{"formula": "MgGa2Te4", "sg": "C2", "xc": "PBEsol", "volume per atom [A^3/atom]": 31.4}
{"formula": "SrMnAgP", "sg": "P4/nmm", "xc": "HSE06", "magnetic moment per atom [μB per atom]": 1.13}
{"formula": "Pb2ZnGe2O7", "sg": "P-421m", "xc": "r2SCAN", "a-axis lattice constant [Å]": 8.222, "c lattice constant [Å]": 5.419, "ρ [g/cm^3]": 6.681, "mean nearest-neighbor separation [Å]": 1.870, "minimum distance from O to its nearest neighbors [Å]": 1.730, "longest O–neighbour distance in the first coordination sphere [Å]": 1.957}
{"formula": "TaSiC2", "sg": "P3m1", "case": "+1.6% biaxial strain in the (0001) plane", "xc": "r2SCAN", "a-axis lattice constant [Å]": 3.274, "c lattice constant [Å]": 27.03, "ρ [g/cm^3]": 7.711, "mean nearest-neighbor separation [Å]": 1.970, "minimum distance from Ta to its nearest neighbors [Å]": 2.045, "longest Ta–neighbour distance in the first coordination sphere [Å]": 2.208}